DFT results

rev-vdW-DF2//r2SCAN+rVV10 run on (111) surface of nickel with one adatom, reaction Ni* + 4 PF3(g) → Ni(PF3)4(g) at the added Ni atom (originally bonded to 3 Ni), 1.30 nm² cell (remark: not checked against measurements) finished: overall reaction energy, normalized per atom removed = -3.02 eV